We ran MS-PBEl on Bi substituting for Te (site 2 of 2) in Pb4SnSe2Te3 (C2/m) (1 in 9) (remark: doubtful: it includes the strain energy of another functional's geometry) and found that its substitution energy is 1.42 eV.
When a substitutional yttrium impurity at the gadolinium site (Y_{Gd}) (3-fold site) in monoclinic Gd3CI3 (P21/m) (substitution level 1/12) is calculated with r²SCAN (remark: doubtful: it includes the strain energy of another functional's geometry), the substitution energy is -0.15 eV.
When Ga substituting for W in WAs2 (C2/m) (1 in 12) is calculated with LDA (remark: doubtful: it includes the strain energy of another functional's geometry), the substitution energy is 1.66 eV.
When Ga substituting for Pt in L10 NiPt (P4/mmm) (1 in 16) is calculated with MACE-MPA-0 (machine-learned potential), the substitution energy is -0.98 eV.
We ran PBEsol on a substitutional oxygen impurity at the arsenic site (O_{As}) (site 3 of 3) in monoclinic Ga5InPAs5 (P2) (substitution level 1/10) and found that its substitution energy is -0.82 eV.
We ran PBEsol on a substitutional antimony impurity at the bismuth site (Sb_{Bi}) in orthorhombic BiCa2AsO6 (Cmc21) (substitution level 1/4) and found that its substitution energy is -0.15 eV.
We ran PBEsol on Sn substituting for Bi in Rb2KAu3Bi2 (R-3m) (1 in 8) (remark: doubtful) and found that its substitution energy is 0.20 eV.
We ran r²SCAN on Mo substituting for Ti (11-fold site) in Ti2As (P31m) (1 in 18) and found that its substitution energy is 1.46 eV.
We ran MACE-MPA-0 (machine-learned potential) on a substitutional zirconium impurity at the hafnium site (Zr_{Hf}) (site 2 of 2) in orthorhombic NbHf2TiO8 (Pmm2) (substitution level 1/4) and found that its substitution energy is 0.70 eV.
When a substitutional sulfur impurity at the oxygen site (S_{O}) (site 1 of 2) in 6H-barium titanate (substitution level 1/18) is calculated with r²SCAN, the substitution energy is 3.60 eV.
We ran SevenNet-l3i5 (machine-learned potential) on a substitutional hafnium impurity at the strontium site (Hf_{Sr}) (next to 4 In and 3 Sn) in monoclinic SnInSr2 (P21/m) (substitution level 1/16) and found that its substitution energy is 1.84 eV.
We ran r²SCAN on a substitutional potassium impurity at the barium site (K_{Ba}) (7-fold site) in triclinic GaZn3Ba3 (P-1) (substitution level 1/12) and found that its substitution energy is 0.60 eV.
When a substitutional aluminum impurity at the germanium site (Al_{Ge}) in tetragonal ZrYGe (I4/mmm) (substitution level 1/10) is calculated with GAM (remark: doubtful: it includes the strain energy of another functional's geometry), the substitution energy is 1.12 eV.
When a substitutional manganese impurity at the cadmium site (Mn_{Cd}) in tetragonal SnCdCu2Te4 (I-42m) (substitution level 1/4) is calculated with r2SCAN+rVV10, the substitution energy is -0.06 eV.
We ran PET-OMat-S (machine-learned potential) on a substitutional silver impurity at the iridium site (Ag_{Ir}) in cubic NiIrNb6 (Pm-3) (substitution level 1/4) and found that its substitution energy is 2.65 eV.
When a substitutional zirconium impurity at the tantalum site (Zr_{Ta}) (3-fold site) in hexagonal AlTa3C2 (P63/mmc) (substitution level 1/24) is calculated with r²SCAN, the substitution energy is -0.32 eV.